Calculations on Li adatom on free-standing monolayer 2H-MoS2 with HSE06 (remark: depends on the cell's size; not checked against measurements) yield an uncharged-defect formation energy (μ_Li from bulk bcc Li) of -0.19 eV.